Simulation summary

compound & space group & system & functional & remark & result \\
\hline
KH₃PO₃F & P2₁/c & - & r2SCAN & - & √⟨u_a²⟩ of F at 298 K 0.192 angstrom; u_rms(F) along b at 298 K 0.233 angstrom; root mean square atomic displacement (F, ∥ c, 298 K) 0.213 angstrom \\
Pbca PdSe2(001) on I-42m Cu2ZnSiTe4(001) & - & - & r²SCAN+rVV10 with HSE06 band edges & - & CBM of PdSe₂ relative to Cu₂ZnSiTe₄ -0.47 eV \\
BaAu₄Ga₄ & P4₂/nmc & - & r2SCAN & - & size of the Au NMR quadrupolar coupling CQ 138 MHz; highest zero-field quadrupole resonance frequency of the Au nuclei 69.2 MHz \\
tetradymite (Bi₂Te₂S) & R3̄m & p-type conduction & r²SCAN with spin–orbit coupling & The undoped crystal's own electrons and holes change the coefficient by 10 μV/K or more up to 10¹⁸ per cm³ at 300 K, up to 10¹⁹ at 600 K and up to 10²⁰ at 900 K, and the second set's often at heavier doping and lower temperature too. Those values, of which some even have their sign reversed, hang on the gap, and on giving electrons and holes the same relaxation time. r2SCAN usually makes a gap too narrow. HSE06 gives these bands a gap of 0.18 eV & S at carrier concentration 1e+18 cm⁻³ and T = 900 K -24 uV/K; S at carrier concentration 1e+19 cm⁻³ and T = 900 K 46 uV/K \\